Ni₃Sb (space group I4/mmm, no. 139); HSE06 hybrid DFT; formation energy -0.2 eV per atom [lab value: Ni3Sb (δ, Pmmn): formation enthalpy -75.3 kJ/mol, or -0.195 eV/atom]
Au₄H₄SeS₃ (space group Cm, no. 8); r2SCAN+D3(BJ); formation energy -0.1 eV per atom
yttrium(III) selenide (space group Fddd, no. 70); SOGGA11; formation energy -2.0 eV per atom
Li₃Ag₃In₂Al₄Se₁₂ (space group I4̄, no. 82); r2SCAN+D3(BJ); formation energy -0.9 eV per atom
antiperovskite Ni₃InN; rMS-RPBEl; formation energy 0.0 eV per atom
ScYPt2 (space group P4/mmm); GGA-PBEsol; formation energy -1.2 eV per atom
Pd₂InAl (space group P6₃/mmc, no. 194); DFT-LDA; formation energy -0.7 eV per atom
GeSi₁₃ (space group R3m, no. 160); PET-OMat-S (machine-learned potential); formation energy 0.0 eV per atom